First-principles data

a Ge dangling bond (backed by two Si and one Ge) with added OH near the interface of SiO2 on relaxed Si0.5Ge0.5(001), 0.5 Å into the Si0.5Ge0.5 from interface 2; HSE06 (remark: one site in one model; the site was built around H, so may be tight; a lower structure may be missing; not checked against measurements); dissociation energy into the defect plus a free OH radical (positive if bound), charge 0 conserved: 3.72 eV; E_bind (> 0 for bound) with respect to free OH•, E_F at VBM(Si0.5Ge0.5): 3.72 eV; passivation energy relative to a free OH radical (positive for binding), mid-gap Fermi level in Si0.5Ge0.5: 3.40 eV; E_b(OH) relative to the isolated OH radical, E_b > 0 if bound, E_F = E_C of Si0.5Ge0.5: 2.93 eV
Si dangling bond back-bonded to three Si atoms, plus added OH, near the HfSiO4/Si(001) interface, 0.7 Å below the upper HfSiO4/Si(001) interface (interface 1), in the Si; HSE06 (remark: one site in one model; the site was built around H, so may be tight; a lower structure may be missing; its depth differs with its charge; not checked against measurements); dissociation energy into the defect plus a free OH radical (positive if bound), charge 0 conserved: 4.49 eV; binding energy of OH (positive for bound) referenced to the free OH radical, E_F at the valence-band maximum of Si: 4.38 eV; OH binding energy vs. the free radical, positive when bound, E_F at Si mid-gap: 4.49 eV; binding energy of OH relative to the free radical (positive = bound), Fermi energy at the Si conduction band edge: 4.29 eV